Simulation summary

compound  case  functional  remark  result
interstitial Re in amorphous W64B20N16  initially placed in the largest voids and relaxed, averaged over sites  RPBE on r2SCAN geometries  the same calculation in r2SCAN missed its lab check; a learned potential made the glass; other atoms move most in some hops; single hops understate the barrier to diffusion  minimum single-hop barrier 2.05 eV; saddle-point energy of the lowest-barrier hop relative to bulk Re 2.86 eV
interstitial Na in amorphous W39Si23N38  initially placed in the largest voids and relaxed, averaged over sites  RPBE on r2SCAN geometries  the same calculation in r2SCAN missed its lab check; a learned potential made the glass; the glass settled further at some sites; single hops understate the barrier to diffusion  minimum single-hop barrier 2.19 eV; saddle-point energy of the lowest-barrier hop relative to bulk Na 2.12 eV
interstitial Ti in amorphous Zr41Si11N48  initially placed in the largest voids and relaxed, averaged over sites  RPBE on r2SCAN geometries  the same calculation in r2SCAN missed its lab check; a learned potential made the glass; the electronic state varies in some hops; single hops understate the barrier to diffusion  minimum single-hop barrier 1.03 eV
interstitial Ga in amorphous Ni60Nb40  initially placed in the largest voids and relaxed, averaged over sites  RPBE on r2SCAN geometries  the same calculation in r2SCAN missed its lab check; a learned potential made the glass; single hops understate the barrier to diffusion  minimum single-hop barrier 1.10 eV
an extra Li atom in amorphous Ru70Ta30  relaxed from the largest voids, mean over sites  RPBE on r2SCAN geometries  the same calculation in r2SCAN missed its lab check; a learned potential made the glass; single hops understate the barrier to diffusion  minimum single-hop barrier 1.14 eV
interstitial Pt in amorphous Ni50Zr50  initially placed in the largest voids and relaxed, averaged over sites  r²SCAN  this method missed its lab check; a learned potential made the glass; single hops understate the barrier to diffusion  minimum single-hop barrier 1.04 eV
interstitial Ag in amorphous Zr41Si11N48  initially placed in the largest voids and relaxed, averaged over sites  r²SCAN  this method missed its lab check; a learned potential made the glass; single hops understate the barrier to diffusion  minimum single-hop barrier 0.93 eV; saddle-point energy of the lowest-barrier hop relative to bulk Ag 2.11 eV
interstitial Mg in amorphous W4N  initially placed in the largest voids and relaxed, averaged over sites  r²SCAN  this method missed its lab check; a learned potential made the glass; other atoms move most in some hops; the glass settled further at some sites; single hops understate the barrier to diffusion  minimum single-hop barrier 1.33 eV; saddle-point energy of the lowest-barrier hop relative to bulk Mg 2.63 eV
an extra Li atom in amorphous Ir45Ta55  relaxed from the largest voids, mean over sites  r²SCAN  this method missed its lab check; a learned potential made the glass; some hops end in hardly any well; single hops understate the barrier to diffusion  minimum single-hop barrier 1.36 eV
an extra Zn atom in amorphous Ni50Zr50  relaxed from the largest voids, mean over sites  RPBE on r2SCAN geometries  the same calculation in r2SCAN missed its lab check; a learned potential made the glass; single hops understate the barrier to diffusion  minimum single-hop barrier 0.70 eV
interstitial Ge in amorphous W4N  initially placed in the largest voids and relaxed, averaged over sites  PBEsol on r2SCAN geometries  the same calculation in r2SCAN missed its lab check; a learned potential made the glass; some hops end in hardly any well; other atoms move most in some hops; single hops understate the barrier to diffusion  minimum single-hop barrier 2.04 eV; saddle-point energy of the lowest-barrier hop relative to bulk Ge 2.36 eV